Calculated properties

CuIn₃Sb₂Te₂ (No. 115), absolute temperature 600 K by r2SCAN+rVV10 => median mean free path Λ of thermal energy carriers 54 nm, median group velocity of heat-carrying phonons 1.8 km/s, median lifetime of heat-carrying phonons 30 ps
Ho₂SiO₄Se (No. 57) by HSE06 => high-frequency relative permittivity 4.60, refraction index 2.14, birefringence δ 0.023, reflectivity below the band gap 0.132, electronic polarisability 14.4 Å³ per formula unit
ordered Cd₀.₇₅Zn₀.₂₅S (No. 215), hole carriers by HSE06 + SOC => thermopower at 900 K for a doping level of 1e+18 cm⁻³ 752 μV K⁻¹, thermopower at 900 K for a doping level of 1e+19 cm⁻³ 553 μV K⁻¹, thermopower at 900 K for a doping level of 1e+20 cm⁻³ 357 μV K⁻¹, thermopower at 900 K for a doping level of 1e+21 cm⁻³ 172 μV K⁻¹
BaMg₂Sb₂ (No. 164) by r2SCAN+rVV10 => Δa/a (%) per 1% ΔV/V 0.33, percent c-axis strain at 1% volumetric strain 0.34
BaSe₂ (No. 15), conduction electrons by r2SCAN + SOC (remark: The undoped crystal's own electrons and holes change the coefficient by 10 μV/K or more up to 10¹⁸ per cm³ at 900 K, and the second set's often at heavier doping and lower temperature too. Those values hang on the gap, and on giving electrons and holes the same relaxation time. r2SCAN usually makes a gap too narrow. HSE06 gives these bands a gap of 1.58 eV) => thermopower at 600 K for a doping level of 1e+18 cm⁻³ -710 μV K⁻¹, thermopower at 600 K for a doping level of 1e+19 cm⁻³ -512 μV K⁻¹, thermopower at 600 K for a doping level of 1e+20 cm⁻³ -315 μV K⁻¹, thermopower at 600 K for a doping level of 1e+21 cm⁻³ -115 μV K⁻¹
Ti₄ON₃ (No. 221) by r²SCAN => frequency-pressure slope of the highest phonon mode 3.5 cm-1/GPa, Gruneisen parameter of the highest phonon mode 1.75, minimum mode Grüneisen parameter γ_min (ω ≥ 50 cm-1) 0.81, K 282 GPa
MnHfTiO₆ (No. 102) by r2SCAN+U and HSE06 => highest LO frequency of the IR-active modes 789 cm^-1
Y2Ru (I4/mcm) by r²SCAN => plasma frequency 3.3 eV, rms Fermi velocity 0.43 ×10⁶ m/s, total density of states at EF (spin up + spin down) 0.56 per eV per atom, electron–phonon mass-enhancement parameter λ 0.38, electron–phonon transport coupling constant λtr 0.38, λtr-weighted median phonon energy 11 meV
Heusler Ru₂ZrSn by r²SCAN => F_vib including zero-point energy at 50 K 33 meV per atom, F_vib including zero-point energy at 100 K 30 meV per atom, F_vib including zero-point energy at 200 K 14 meV per atom, F_vib including zero-point energy at 298 K -13 meV per atom, F_vib including zero-point energy at 600 K -138 meV per atom, F_vib including zero-point energy at 1000 K -364 meV per atom
Li₆Gd(BO₃)₃ (No. 14) by r²SCAN => root-mean-square displacement of lithium atoms along a at 298 K 0.113 Å, root mean square displacement (RMSD) of Li along the crystallographic b axis at 298 K 0.119 Å, u_rms,∥c(Li, 298 K) 0.129 Å, root-mean-square displacement of gadolinium atoms along a at 298 K 0.070 Å, root mean square displacement (RMSD) of Gd along the crystallographic b axis at 298 K 0.070 Å, u_rms,∥c(Gd, 298 K) 0.070 Å
CrB-type YGe (No. 63) by r²SCAN (remark: without LO-TO splitting) => ω_max(Γ) 208 cm^-1
NdGa3(BO3)4 (R32) by r²SCAN (remark: signs depend on the cell's orientation) => piezoelectric matrix element e11 (stress-charge form) 0.99 C m⁻², piezoelectric matrix element e14 (stress-charge form) -0.34 C m⁻²
CaCrO(AsO₄) (No. 15) by HSE06 => high-frequency relative permittivity 3.66, refraction index 1.91, birefringence δ 0.155, reflectivity below the band gap 0.098, electronic polarisability 10.7 Å³ per formula unit
CsCl-type BaSe, absolute temperature 300 K by r2SCAN+rVV10 => phonon frequency below which 50% of the heat is carried 44 cm^-1, phonon frequency below which 90% of the heat is carried 99 cm^-1
Sr₂ZnO₃ (No. 62) by r²SCAN => high-frequency relative permittivity 3.78, vibrational part of the static dielectric constant 9.44, refraction index 1.94, birefringence δ 0.041, reflectivity below the band gap 0.103, electronic polarisability 10.1 Å³ per formula unit
PdSb2F12 (P-1), holes by r2SCAN + SOC (remark: The undoped crystal's own electrons and holes change the coefficient by 10 μV/K or more up to 10¹⁹ per cm³ at 600 K and up to 10²⁰ at 900 K, and the second set's often at heavier doping and lower temperature too. Those values, of which some even have their sign reversed, hang on the gap, and on giving electrons and holes the same relaxation time. r2SCAN usually makes a gap too narrow. HSE06 gives these bands a gap of 2.87 eV; The holes are so heavy that they may hop rather than move in bands, which the calculation assumes) => thermopower at 900 K for a doping level of 1e+18 cm⁻³ -384 μV K⁻¹, thermopower at 900 K for a doping level of 1e+19 cm⁻³ -298 μV K⁻¹, thermopower at 900 K for a doping level of 1e+20 cm⁻³ 282 μV K⁻¹, thermopower at 900 K for a doping level of 1e+21 cm⁻³ 190 μV K⁻¹
TaN (P-62m), at 600 K by r²SCAN => cubic anharmonic force as a percentage of the harmonic force at classical thermal displacements 15, four-phonon percentage of the total scattering rate of heat-carrying phonons 26, percentage of lattice thermal conductivity from wave-like tunnelling 0.00
BaYAuSe₂S (No. 63) by r2SCAN+rVV10 and r2SCAN => strongest IR peak position 147 cm^-1, band strength A of the most intense IR absorption 433 km/mol, total integrated IR intensity 1766 km/mol, highest LO frequency of the IR-active modes 261 cm^-1
ZnAlBS₄ (No. 82) by r²SCAN => wavenumber of the most intense Raman band 245 cm^-1, area percentage of the strongest Raman peak 55, absolute Raman efficiency of the dominant peak 340 ×10⁻⁹ per cm per sr, total Raman scattering efficiency 610 ×10⁻⁹ per cm per sr, average high-frequency dielectric constant ε∞ 5.15
CdRhF₆ (No. 148) by r²SCAN => Δa/a (%) per 1% ΔV/V 0.49, percent c-axis strain at 1% volumetric strain 0.01
SrO2 (Pnma), O 1s core level, reference: IrO2, in space group 136 by r²SCAN => core-level binding energy referenced to the VBM 530.72 eV, core-level ΔEb 0.72 eV, initial-state core-level shift -1.48 eV, relaxation contribution to the binding energy shift 2.20 eV
perovskite GdGaO₃ by r²SCAN => frequency of the highest phonon mode 678 cm^-1, phonon band center 330 cm^-1, Debye temperature θD from the average phonon frequency 633 K, maximum phonon gap 31 cm^-1, zero-point energy 61.3 meV per atom, specific heat at constant volume at 298 K 0.360 J/g·K
PdSe₆Br₂ (No. 2), conduction electrons by HSE06 + SOC => thermopower at 300 K for a doping level of 1e+18 cm⁻³ -641 μV K⁻¹, thermopower at 300 K for a doping level of 1e+19 cm⁻³ -442 μV K⁻¹, thermopower at 300 K for a doping level of 1e+20 cm⁻³ -248 μV K⁻¹, thermopower at 300 K for a doping level of 1e+21 cm⁻³ -84 μV K⁻¹
ZnBeSe₂ (No. 33), absolute temperature 600 K by r²SCAN => median mean free path Λ of thermal energy carriers 67 nm, median group velocity of heat-carrying phonons 2.5 km/s, median lifetime of heat-carrying phonons 26 ps